Computed values

binary-encounter-Bethe (BEB) theory on Hartree-Fock orbitals with an ωB97M-V threshold gives gaseous TeBr4 (name: tellurium tetrabromide) (remark: not checked against measurements) a total electron-impact ionization cross section at 70 eV of 19.7 Å², a total electron-impact ionization cross section at 100 eV of 18.3 Å², a total electron-impact ionization cross section at 200 eV of 13.6 Å², a total electron-impact ionization cross section at 500 eV of 7.59 Å² and a total electron-impact ionization cross section at 1000 eV of 4.50 Å².

rev-vdW-DF2 on r²SCAN+rVV10 geometries predicts that the reaction Si-C + H2O → Si-OH + H-C of one molecule with one Si-C bond in amorphous silicon oxycarbide with 9% C and no H (modelled as Si42C10O64) (at the bond with the lowest transition state found) (remark: barely checked against measurements; the glass is a bond-switching model; probably about 0.2 eV too low, to judge by coupled cluster on molecules) has an activation barrier (from the molecule's lowest state beside the bond) of 0.80 eV.

ωB97M-V//r²SCAN+rVV10 gives the reaction N-H* + SiPh(OMe)3 → N-SiPh(OMe)2* + MeOH (SiPh(OMe)3 = trimethoxy(phenyl)silane) on amorphous Si3N4 with 4.3 NH2 and 4.3 NH per nm² (1.16 nm² cell) (remark: r2SCAN+rVV10 missed its lab check on barriers; its edge-sharing tetrahedra may be unusually reactive; one patch of a glass that a learned potential made; the adsorbed and transition states count from slightly different forms of the surface; the slab has a lower form) an activation barrier (from the adsorbed state) of 1.45 eV.

r²SCAN+rVV10 predicts that H2O adsorbed on a full inhibitor layer of acetylacetone (enol) (bound by Hacac + OH* → C5H7O2* + H2O; 3.3 per nm²) on amorphous HfO2 surface with an OH density of 6.7 nm⁻² (surface cell area 1.19 nm²) (remark: one patch of a glass that a learned potential made) has a shortest distance from the molecule's O to the surface's Hf of 2.64 Å, a shortest distance from the molecule's H to the surface's O of 1.96 Å and a net Bader charge of the adsorbed molecule of -0.01 e.

r2SCAN gives an O atom (bonded to 1 In, 1 Ga and 1 Zn; 3.66 Å from the defect) at interstitial H (charge +1; as a hydroxyl; nearest metals Ga at 2.4 Å, Zn at 2.5 Å, Ga at 2.9 Å, In at 3.0 Å and In at 3.0 Å) in a-In–Ga–Zn–O with cation ratio In:Ga:Zn = 1:3:2 (remark: such values missed their lab check; a learned potential made the glass) a quadrupole coupling C_Q of ¹⁷O of 5.18 MHz and a field-gradient asymmetry η of 0.13.

r2SCAN predicts that interstitial H next to interstitial O in β-Ga2O3 (C2/m) (charge +1, at a 3-fold site of O, C1 symmetry, local vibrational mode: the highest of 4, mainly a stretch of O-H) (remark: rough, as the stretch pulls hard on its neighbours) has a harmonic wavenumber of 2848 cm-1, a harmonic wavenumber (80-site cell, one k-point) of 2827 cm-1, a harmonic wavenumber (D in place of the defect's H) of 2078 cm-1 and a harmonic wavenumber (¹⁸O in place of ¹⁶O at an O 1.01 Å from the defect's H) of 2838 cm-1.

RPBE gives monoclinic CuAl (C2/m) (β = 125°) (remark: not checked against measurements) a Schottky defect formation energy per formula unit (defects far apart) of 1.14 eV, an antisite pair formation energy (defects far apart) of 0.78 eV, a Cu Frenkel pair formation energy (defects far apart) of 0.80 eV and a Al Frenkel pair formation energy (defects far apart) of 2.16 eV.

LAK on r²SCAN geometries predicts that an H atom (neighbours Zn at 1.74 Å (which has 4 O); nearest O at 2.22 and 2.39 Å) with the most spin in its sphere at interstitial H (charge 0; as H on metal; nearest metals Zn at 1.7 Å, Zn at 2.3 Å, Zn at 2.9 Å, Ga at 3.1 Å and In at 3.4 Å) in amorphous InGaZnO4 of low density (5.24 g/cm³) (remark: a learned potential made the glass; this form is never the stable one in HSE06) has an isotropic ¹H hyperfine coupling of 1043 MHz, a principal ¹H hyperfine value (smallest in size) of 1041 MHz, a principal ¹H hyperfine value (middle in size) of 1044 MHz and a principal ¹H hyperfine value (largest in size) of 1045 MHz.

r²SCAN+rVV10//rev-vdW-DF2 gives gaseous HfC8H24N4 in the saturated vapor over solid Hf2(NMe2)8 (molecular crystal in the C2/c structure, primitive cell of 2 formula units) (remark: the same calculation in rev-vdW-DF2 missed its lab check on differences between like compounds; melting and decomposition are ignored; a very soft mode may overstate the entropy and pressure) a mole fraction (at the temperature where the vapor pressure is 1 Torr) of 1.

PBEsol gives Sr2TiO4:Pb (Ruddlesden-Popper structure, 4 Pb in place of Sr per 4 f.u.) (lowest in energy of the arrangements tried, relaxed to σ_ij = 0, P21/m space group) (remark: not checked against measurements) a calculated band gap of 2.16 eV.

transition-state theory on rev-vdW-DF2//r²SCAN+rVV10 gives the reaction SiH2Cl2(g) → SiHCl2* + H* (dissociative adsorption) at the two atoms of one dimer (bare Si and bare Si) on bare Si0.5Ge0.5(001)-2×1 surface, epitaxially strained to silicon (−2.0%) (2.36 nm² supercell) (remark: r2SCAN+rVV10 missed its lab check on barriers; one random arrangement of the alloy) a log10 of the rate constant of crossing the barrier in s⁻¹ (from the adsorbed state, 800 °C) of 10.2 and a log10 of the rate constant of crossing the barrier in s⁻¹ (from the adsorbed state, 1000 °C) of 10.5.

HSE06 on r²SCAN geometries gives an interstitial In atom in porous organosilicate glass (SiCOH) with two methyls per three Si atoms (E_F at midgap) (remark: not checked against measurements; the glass is a bond-switching model) a most stable charge state of 1 e.

scalar-relativistic PBE0 predicts that an isolated pair of neutral H and Te atoms (lowest electronic state found, relative to the separate atoms) (remark: not checked against measurements) has an interaction energy (0.6 Å apart) of 73.24 eV, an interaction energy (0.7 Å apart) of 44.84 eV, an interaction energy (0.8 Å apart) of 27.30 eV, an interaction energy (0.9 Å apart) of 15.98 eV, an interaction energy (1 Å apart) of 8.621 eV and an interaction energy (1.1 Å apart) of 3.879 eV.

r2SCAN predicts that polar o-HfO2 with 6.25% of the cations replaced by La and 1.56% of the O sites left vacant as compensation (fully relaxed, one Hf30La2O63 SQS, uniform shift-across (SA) switching path through Pbcm, O passing through the cation planes) (remark: not checked against measurements) has a switching barrier of 164.4 meV per formula unit, an energy of the reversed state relative to the start, with the dopants left in place of 6.3 meV per formula unit and a spontaneous polarization (half the charge switched along c) of 67.7 μC/cm².

RPBE predicts that Rh (fcc) Σ=3 asymmetric tilt boundary, GB planes (77-5)/(-1 -1 11), rotation axis [1-10] (remark: the same calculation in r2SCAN missed its lab check) has a grain boundary energy of 1.112 J/m².

r²SCAN+rVV10//rev-vdW-DF2 gives adsorbed CH3NC(CH3)NCH2 on Al-terminated θ-CuAl2(001) (remark: the same calculation in rev-vdW-DF2 missed its lab check) an adsorption energy (negative if bound) of -3.81 eV and a formation energy (against CH4(g), NH3(g) and H2(g)) of 3.11 eV.